First-principles data

Formula, System, Theory, Remark, Result
*Mo(C₆H₆)₂ → *Mo(C₆H₆) + *C₆H₆ on the Si-terminated (110) facet of Mo₅Si₃, -, rev-vdW-DF2, this method puts whole depositions too far uphill, "surface reaction energy ΔE, each adsorbate in its own cell -2.30 eV"
reaction Si2H6* → 2 SiH3* on Si-terminated PtSi(011) (axes b < a < c) precovered with 3.8 CH2CHCH2 per nm², 1.58 nm² cell, RPBE//rev-vdW-DF2, not checked against measurements, "surface reaction energy ΔE, each adsorbate in its own cell -0.69 eV"
RuAl(110) surface carrying 6.0 Cl atoms per nm² on its terrace, "etch step *RuCl3 + *Cl → RuCl4(g) (the Ru is an adatom, and takes Cl from the terrace), 1.00 nm² cell", RPBE//r2SCAN+rVV10, not checked against measurements; its electronic state is in doubt; r2SCAN+rVV10's magnetism here may be an artefact, "energy of reaction to the adsorbed products, desorption energy not included 0.36 eV"
the reaction CH3CH2CHC* → CH3CHCHC* + H* on Al-terminated Ni2Al3(10-11), -, r2SCAN+rVV10//rev-vdW-DF2, not checked against measurements, "surface reaction energy ΔE, each adsorbate in its own cell 0.06 eV"
reaction Sc(N(CH3)2)3* → Sc(CH3NCH2)(N(CH3)2)2* + H* on Sc/Si-terminated ScSi(010) (axes c < a < b), -, RPBE//rev-vdW-DF2, this method puts whole depositions too far uphill, "surface reaction energy ΔE, each adsorbate in its own cell -0.46 eV"
O loss from CO₂* to give CO* and O* on the Si-terminated (210) facet of HfSi (axis convention b < c < a), -, r2SCAN+rVV10//rev-vdW-DF2, not checked against measurements, "surface reaction energy ΔE, each adsorbate in its own cell -1.08 eV"
"hydrogenated amorphous silicon, with 10% H (modelled as H12Si108)", "reaction Si-Si + HCl → Si-Cl + H-Si of one molecule with one Si-Si bond, at one 2.33 Å bond picked for a low transition state, with the attacked Si bonded to 4 Si, and the leaving Si to 4 Si at angles of 89°, 111° and 134° to the bond", r2SCAN+rVV10, this method missed its lab check on reaction energies; a learned potential made the glass; some cells of the glass have a lower form, E(product) − E(empty glass) − E(free molecule) -0.22 eV
dissociation of adsorbed CH₃C(O)₂CHC(CH)O into adsorbed CH₃C(O)₂CHC(C)O and H on Ir(100), -, rev-vdW-DF2, not checked against measurements, "surface reaction energy ΔE, each adsorbate in its own cell 0.02 eV"
bare (110)-oriented InAs substrate, "etch step ClF3(g) → ClF2 (on 1 As and 1 In) + F (on 1 In) (ClF3 breaking its Cl-F bond), 1.57 nm² cell", rev-vdW-DF2//r2SCAN+rVV10, not checked against measurements, E(product) − E(separated reactants) -3.70 eV
reaction Ti(CH3CH(CH3)O)(CH3C(CH3)O)* → Ti(CH3CH(CH3)O)* + CH3C(CH3)O* on Si/Ti-terminated Ti5Si3(0001), -, r2SCAN+rVV10//rev-vdW-DF2, "this method puts whole depositions too far uphill; run without spin, with rev-vdW-DF2's change with spin added; the program warned about an electronic state", "surface reaction energy ΔE, each adsorbate in its own cell 0.21 eV"
hydrogen loss from adsorbed HCHO (HCHO* → HCO* + H*) on the Rh(111) slab carrying 1.9 preadsorbed C5H4Me groups per nm², 1.57 nm² cell, rev-vdW-DF2, not checked against measurements, "surface reaction energy ΔE, each adsorbate in its own cell -0.57 eV"
the reaction BH3* → BH2* + H* on Ru(10-15) precovered with 1.8 acac per nm², "1.69 nm² cell, acac: acetylacetonate", rev-vdW-DF2, not checked against measurements, "surface reaction energy ΔE, each adsorbate in its own cell -0.73 eV"
AlClI(ads) → AlI(ads) + Cl(ads) on Al-terminated NiAl(100), -, optB88-vdW//rev-vdW-DF2, this method puts whole depositions too far uphill, "surface reaction energy ΔE, each adsorbate in its own cell -0.49 eV"
the reaction ZrBr4* + SiH3* → ZrBr3* + SiH3Br* on Si-terminated ZrSi2(021) (axes c < a < b), -, optB88-vdW//rev-vdW-DF2, this method puts whole depositions too far uphill, "surface reaction energy ΔE, each adsorbate in its own cell 0.82 eV"
elementary step CH₃CH₂OH* + F* → CH₃CH₂O* + HF* on Pt(111), -, r2SCAN+rVV10//rev-vdW-DF2, not checked against measurements, "surface reaction energy ΔE, each adsorbate in its own cell -0.08 eV"
reaction Co(acac)3* → Co(acac)2* + acac* on Co/Si-terminated CoSi2(110), acac: acetylacetonate, r2SCAN+rVV10//rev-vdW-DF2, this method puts whole depositions too far uphill, "surface reaction energy ΔE, each adsorbate in its own cell -2.03 eV"